Calculated properties

With HSE06, we obtain for tetragonal Cu8Al (1 0 0) (space group No. 139) (d_slab = 7.6 Å) (remark: doubtful: it includes the strain energy of another functional's geometry) a surface energy of 1.50 J m⁻².
Calculations on a neutral Tl vacancy in LiTl2GaF6 (space group P-3m1) (30-atom cell, from the pure elements) with r2SCAN+rVV10 yield a defect formation energy of 3.84 eV.
Calculations on trigonal BaPtTeO6 (space group No. 149) with r2SCAN+rVV10 yield a CBM effective mass of 1.46 m_e.
With GFN1-xTB (tight binding), we obtain for monoclinic InAl2GaP3As (space group No. 6) a bulk modulus of 69 GPa.
Calculations on tetragonal BaMgAgGe2 (space group No. 119) with vdW-DF-cx yield a DOS within ~0.4 eV of EF of 0.280 states/eV per atom.
Calculations on a 2D slab of rhombohedral CdI2 (space group No. 166) (3-layer stack) with LDA yield an ionization potential of 6.34 eV.
Calculations on rhombohedral LaPt4CuGa2 (space group No. 166) with rev-vdW-DF2 (remark: doubtful: it includes the strain energy of another functional's geometry) yield a formation energy per atom of -0.67 eV/atom.
With PBEsol, we obtain for hexagonal Y3Cu2In3 (space group No. 189) a DOS within ~0.2 eV of EF of 0.593 states/eV per atom, a VRH shear modulus G of 35.73 GPa, a polycrystalline Young's modulus (Hill) of 92.34 GPa, an elastic stiffness constant C11 of 118.5 GPa, an elastic stiffness constant C12 of 55.06 GPa and an elastic stiffness constant C13 of 59.73 GPa.
With r²SCAN, we obtain for trigonal ordered K1.5Na1.5Bi (11-20) (space group No. 156) (d_slab = 5.6 Å) a surface energy of 0.25 J m⁻².
With PBEsol, we obtain for a La-for-Ba substitution (La(Ba)) in orthorhombic BaCO3 (space group No. 40) (on 1 of 6 sublattice sites) a calculated maximum bandgap in the neighbourhood of the Fermi energy of 3.834 eV and a calculated E_LUMO − E_HOMO of 0.000 eV.
Calculations on a neutral Pd vacancy in Hf2PdNi9 (space group P4/mmm) (48-atom cell) with r²SCAN yield an average nearest-neighbor outward relaxation at the defect site of -0.080 Å and a largest displacement of a host atom of 0.113 Å.
Calculations on trigonal RuNi3Cu2 (space group No. 156) with PBEsol (remark: without LO-TO splitting) yield a maximum zone-center phonon frequency (no LO-TO splitting) of 293 1/cm.
Calculations on orthorhombic MgRh3B (space group No. 38) with MS-PBEl yield a DOS within ~0.4 eV of EF of 0.623 states/eV per atom.
With r²SCAN, we obtain for orthorhombic ZrMoGe (1 0 0) (space group No. 62) (d_slab = 14.0 Å) a DOS within ~0.2 eV of EF of 0.543 states/eV per atom.
Calculations on the (010) surface of SrYAuSe3 (space group P21/m) (4.1 Å film) with r2SCAN+D3(BJ) yield an ionization potential of 5.23 eV.
With r²SCAN, we obtain for Mg substituting for Ti in 1T-TiSe2 (space group P-3m1) (1 in 9) a DOS within ~0.4 eV of EF of 0.260 states/eV per atom.